First-principles data

sphalerite (ZnS)
functional: r2SCANh
computed band gap Eg: 3.38 eV
experiment: band gap = 3.6 eV (sphalerite, at Γ)

BiSb3Se6 (space group No. 6)
functional: PET-MAD-S 1.6+D3(BJ) (machine-learned potential)
polycrystalline shear modulus in the Voigt-Reuss-Hill approximation: 20.31 GPa
Young's modulus E in the Hill approximation: 51.14 GPa
highest Γ-point phonon frequency of the simulation cell: 206.2 cm-1
alloy formation enthalpy from the R-3m parent compounds Bi2Se3 and Sb2Se3: -1.062 meV per atom
VRH Poisson's ratio: 0.259

HfCuGa (space group No. 187)
functional: optB88-vdW
enthalpy of formation: -0.38 eV atom⁻¹

Na2ScInI4Br2 (space group No. 2)
functional: r²SCAN
harmonic average of the effective mass of holes over crystal directions: 1.402 m0

gamma''-NbNi3 (space group No. 139), +1% uniaxial strain along [110], other dimensions held
functional: PET-OMat-S (machine-learned potential)
lowest Γ-point phonon frequency excluding acoustic modes (imaginary reported as negative): 170.4 cm-1

CuSe2O5 (space group C2/c)
functional: r2SCAN+D3(BJ)
remark: not the ground state; doubtful: the cells may be in different spin or electronic states, so their differences needn't come from the stated change
highest Γ-point phonon frequency of the simulation cell: 868.0 cm-1

TaNbTiN3 (space group No. 38), on the lattice of TaNbVN3
functional: r²SCAN
computed band gap Eg: 0.00 eV

Nb2Al3 (space group No. 43)
functional: HSE06
electronic DOS in a window of about ±0.2 eV centered on the Fermi energy: 0.453 states/eV per atom

V4FeNi (space group No. 123)
functional: PET-OMat-S (machine-learned potential)
enthalpy of formation: -0.08 eV atom⁻¹

NiGaO3 (space group No. 194)
functional: PBEsol
lowest Γ-point phonon frequency excluding acoustic modes (imaginary reported as negative): 89.81 cm-1

VSn (space group No. 65)
functional: HSEsol
computed band gap Eg: 0.00 eV

CdIn2SnO6 (space group No. 146)
functional: SevenNet-0 (machine-learned potential)
lowest Γ-point phonon frequency excluding acoustic modes (imaginary reported as negative): 94.77 cm-1

SrSc3Zn2 (space group No. 123)
functional: r²SCAN
enthalpy of formation: -0.13 eV atom⁻¹

Nb4CuAl (space group No. 97)
functional: PBEsol+DMFT
largest paramagnetic-state d-shell local moment at long times: 0.124 Bohr magnetons
maximum equal-time d-shell moment: 1.768 Bohr magnetons
m*/m_band: 1.113

CuInSiTe4 (space group No. 82)
functional: MS0
electron effective mass m*: 0.23 m0

Cd2SeS (space group P3m1), 1 + 1 superlattice
functional: HSE06
computed band gap Eg: 1.72 eV

Pt2AgAu (space group No. 10)
functional: HSE06
electronic DOS in a window of about ±0.2 eV centered on the Fermi energy: 0.341 states/eV per atom
avg. Fermi velocity vF: 8.638 10⁵ m/s

CdHgSTe (space group No. 160)
functional: r²SCAN
lattice constant a: 4.410 angstrom
c-axis lattice parameter: 43.17 angstrom
crystallographic density Dx: 6.476 g/cm³
mean NN distance: 2.646 angstrom
minimum first-shell coordination distance d_min of Hg: 2.646 angstrom
first-shell Hg bond distance (max.): 2.840 angstrom

TiHfSSe3 (space group P3m1)
functional: r2SCAN+rVV10
remark: without LO-TO splitting
top zone-centre optical mode: 323 cm-1

Al3PAs2 (space group No. 186), -3% uniaxial strain along [1-100], other dimensions held
functional: r²SCAN
elastic strain energy: 9.533 meV per atom
uniaxial stress σ (positive in tension): -4.671 GPa

CdZn2STe2 (space group No. 119), +1.5% uniaxial strain along [001]
functional: HSE06
computed direct band gap: 1.635 eV
elastic strain energy: 0.751 meV per atom
uniaxial stress σ (positive in tension): 0.592 GPa

KSmSe2 (space group No. 166), at 1 GPa
functional: HSE06
atomic volume: 30.3 Å^3/atom

BaAu2ZnGa (space group I-4m2)
functional: PBEsol
ρ0λ within the basal plane: 12.31 10⁻¹⁶ Ω m²
ρ0 × λ (∥ c): 31.63 10⁻¹⁶ Ω m²
VRH Poisson's ratio: 0.413
longitudinal sound velocity vl (polycrystalline): 2.969 km s⁻¹
transverse sound velocity vt of the polycrystalline aggregate: 1.141 km s⁻¹
Debye temperature from elastic constants: 137.0 K

Na2YKI5Br (space group No. 1)
functional: r2SCAN+D3(BJ)-ATM
enthalpy of formation: -1.85 eV atom⁻¹

AgCuIn (space group No. 107)
functional: r²SCAN
remark: doubtful: it relaxed to a cell whose proportions differ from the given one's by over 8%
electronic DOS in a window of about ±0.2 eV centered on the Fermi energy: 0.225 states/eV per atom
avg. Fermi velocity vF: 13.35 10⁵ m/s

CoCu8 (space group No. 139)
functional: PET-OMat-S (machine-learned potential)
elastic modulus C44: 82.42 GPa
VRH Poisson's ratio: 0.339
longitudinal sound velocity vl (polycrystalline): 4.930 km s⁻¹
transverse sound velocity vt of the polycrystalline aggregate: 2.433 km s⁻¹
Debye temperature from elastic constants: 358.3 K

Cs2Ga2As2O (space group C2/m), +2.25% shear strain between [100] and [010]
functional: PBEsol
remark: without LO-TO splitting
top zone-centre optical mode: 617 cm-1

AlVO4 (space group No. 216), at 6 GPa
functional: r²SCAN
computed direct band gap: 4.091 eV

Al2Ge (space group No. 194)
functional: PBEsol+D3
electronic DOS in a window of about ±0.2 eV centered on the Fermi energy: 0.284 states/eV per atom

Sr5MgSeS5 (space group Cm)
functional: r²SCAN
crystallographic density Dx: 3.668 g/cm³
mean NN distance: 2.877 angstrom
lattice constant a: 7.292 angstrom
unit cell dimension b: 12.67 angstrom
c-axis lattice parameter: 7.279 angstrom
angle between the a and c axes of the conventional cell: 109.2 degrees

CsIF (space group No. 139), on the lattice of CsBrF
functional: DD-r2SCANH
computed direct band gap: 4.770 eV

YPtAl (space group No. 189)
functional: TM
atomic volume: 19.3 Å^3/atom